Calculations on a Cs₃BiTe₃(100) slab (No. 198) with r²SCAN+rVV10 yield an ionization potential of 3.99 eV. With r²SCAN+rVV10, we obtain for a Sr₂PdO₃(001) slab (No. 71) an ionization potential of 3.01 eV. Calculations on a columbite-type CaNb₂O₆(010) slab with r2SCAN meta-GGA yield an ionization potential of 7.63 eV. Calculations on a BaBeSiSe₄(110) slab (No. 40) with r2SCAN meta-GGA yield an ionization potential of 5.68 eV. Calculations on a CdZn₃Sb₈(001) slab (No. 5) with r2SCAN meta-GGA yield an ionization potential of 4.32 eV. Calculations on a gamma-WO₃(001) slab with r2SCAN meta-GGA yield an ionization potential of 8.13 eV. Calculations on a Ni₂O₃(0001) slab (No. 148) with r²SCAN+U yield an ionization potential of 5.59 eV. Calculations on a SnGeSeS(100) slab (No. 11) with r²SCAN+rVV10 yield an ionization potential of 4.96 eV. Calculations on a Pb₅SeS₄(310) slab (No. 87) with r2SCAN meta-GGA yield an ionization potential of 4.64 eV. With r²SCAN+rVV10, we obtain for a Cd₂SbAs(001) slab (No. 19) an ionization potential of 4.63 eV. Calculations on a K₄ZnSeS₂(001) slab (No. 2) with r2SCAN meta-GGA yield an ionization potential of 3.53 eV. With r2SCAN meta-GGA, we obtain for an Al₄SiTe₄(110) slab (No. 82) an ionization potential of 5.55 eV.